Computed values

Compound  Case  Method  Remark  Energy barrier from the adsorbed reactants to the transition state [eV]  ΔETS vs. isolated reactants [eV]  Transition-state energy relative to the adsorbed products [eV]  Effective barrier (largest energy rise from an earlier to a later state along the pathway, including desorption) [eV]
(111) surface of silicon with every outermost atom terminated by a single hydrogen atom  etch step (*Si)3Si• + HBr(g) → (*Si)3SiBr + H(g) (the dangling bond taking Br from HBr), simulation cell of 1.15 nm²  HSE06-D3(BJ)//r²SCAN+rVV10 with a ωB97M-V cluster correction  r2SCAN+rVV10 missed its lab check on barriers; semilocal DFT tends to lower or remove radicals' barriers  0.58  0.44  0.28  0.58